First-principles data

Compound  System  Theory  Remark  Quadrupole coupling C_Q of ⁶⁷Zn [MHz]  Field-gradient asymmetry η
indium zinc oxide (amorphous, 1 In per 5 Zn)  Zn atom (bonded to 4 O; 3.65 Å from the defect) at an O vacancy holding two H (charge +2; as one H on metal and a hydroxyl; the missing O was bonded to 4 Zn; nearest metals Zn at 1.7 Å, Zn at 2.0 Å, Zn at 2.2 Å, Zn at 2.6 Å and In at 3.1 Å)  DFT-r2SCAN  such values missed their lab check; a learned potential made the glass; includes a lasting rearrangement of the glass  14.1  0.46